First-principles data

compound & space group & theory & K$_{0}$ [GPa] \\
\hline
Au3 Bi2 Cs1 K1 Na1 & R3m & PET-OMAD-S (machine-learned potential) & 19 \\
triclinic AsSe$_{3}$S$_{2}$F & P1 & HSE06+D3(BJ) & 16 \\
monoclinic Sr$_{2}$ZnCdO$_{2}$Te$_{2}$ & Cm & MACE-MPA-0+D3(BJ) (machine-learned potential) & 44 \\
monoclinic Zn$_{2}$Si$_{2}$PSb$_{3}$ & C2 & MACE-MPA-0 (machine-learned potential) & 57 \\